| formula | system | theory | remark | shift of the onset of the O K-edge absorption (relative to the same atom without the defect) [eV] | shift of the centroid of the O K-edge absorption (relative to the same atom without the defect) [eV] |
|---|---|---|---|---|---|
| amorphous-phase InGaZnO4 | O atom (neighbours Ga at 1.88 Å (which has 4 O), Zn at 1.97 Å (4 O), In at 2.06 Å (4 O); 2.78 Å from the defect) at an O vacancy (charge +2; the missing O was bonded to 3 In and 1 Ga; nearest metals Ga at 2.1 Å, In at 2.3 Å, In at 2.4 Å, In at 2.5 Å and Zn at 3.1 Å) | LAK with a full core hole on r²SCAN geometries | such values missed their lab check; a learned potential made the glass; includes a lasting rearrangement of the glass | -0.18 | 0.12 |